[DFT-PBEsol] Fe5CoNi4, (110) slab, film thickness ca. 8 Å, Miller indices {310} referred to the underlying tetragonal lattice: density of states within about 0.2 eV of the Fermi level = 0.974 states/eV per atom, spin polarisation near the Fermi level = -57.66 %, largest spin moment on one atom = 2.978 μB
[rev-vdW-DF2] RuPt4Pd in P4/mmm: density of states within about 0.2 eV of the Fermi level = 1.411 states/eV per atom
[DFT-r2SCAN] Ba2Pt6GeAs in R-3m, (11-20) surface, 13.4 Å film: density of states within about 0.2 eV of the Fermi level = 0.319 states/eV per atom
[DFT-PBEsol] Ta2Mo3 in No. 166, (0001) surface, slab thickness = 18.5 Å: density of states within about 0.2 eV of the Fermi level = 0.727 states/eV per atom
[N12] Ag4Al3, (100) film, about 11 Å thick ({211} on the underlying cubic axes), with Hg for the outermost Ag (remark: doubtful): density of states within about 0.2 eV of the Fermi level = 0.285 states/eV per atom
[PBEsol+SOC] CeCo2Ge2 in No. 139: density of states within about 0.2 eV of the Fermi level = 1.525 states/eV per atom, largest spin moment on one atom = 0.370 μB, largest orbital moment on one atom, in size = 0.034 μB
[DFT-HSE06] CaIrFeGe2 in No. 119: density of states within about 0.2 eV of the Fermi level = 0.323 states/eV per atom, spin polarisation near the Fermi level = 24.42 %, largest spin moment on one atom = 2.576 μB
[DFT (LDA)] Ti2RhSi2 in No. 127, (100) surface, slab thickness = 12.2 Å: density of states within about 0.2 eV of the Fermi level = 0.612 states/eV per atom
[rev-vdW-DF2] TiZn3, (0001) slab, ~8 Å thick: density of states within about 0.2 eV of the Fermi level = 0.884 states/eV per atom
[rev-vdW-DF2] LaPdGeP in No. 129: density of states within about 0.2 eV of the Fermi level = 0.508 states/eV per atom
[rev-vdW-DF2] niobium gallium carbide in No. 166: density of states within about 0.2 eV of the Fermi level = 0.444 states/eV per atom, mean Fermi velocity = 4.849 10⁵ m/s
[r2SCAN+rVV10] Co2NiTe6 in P-31m, sheet, 1 layer (remark: doubtful: the k-mesh, or the interpolation on it, may be too coarse): density of states within about 0.2 eV of the Fermi level = 0.369 states/eV per atom